a-SiO₂ with F at an areal density of 4.1 × 10¹⁴ cm⁻², etch step (*O)SiF3 + CF4(g) → *OCF3 + SiF4(g) (CF4 breaking the last Si-O back bond; once the site has reacted with 1 HF), Si site, reactant r(Si-F) = 1.56, 1.57, 1.57 Å and r(Si-O) = 1.61 Å, rupture of the 1.61 Å bond, A_cell = 1.45 nm² by transition-state theory on HSE06-D3(BJ)//r2SCAN+rVV10 with a ωB97M-V cluster correction (remark: r2SCAN+rVV10 missed its lab check on barriers; one patch of a glass that a learned potential made; one site of one small amorphous model; the surface is metastable, as it has a lower form) → log₁₀ of the barrier-crossing rate (s⁻¹ per free site) from the gas phase at 25 °C and 1 Torr -51.4, log₁₀ of the barrier-crossing rate (s⁻¹ per free site) from the gas phase at 250 °C and 1 Torr -28.7, log₁₀ of the barrier-crossing rate (s⁻¹ per free site) from the gas phase at 600 °C and 1 Torr -16.4, decadic logarithm of the barrier-crossing rate constant in s⁻¹ from the adsorbed state at 25 °C -42.5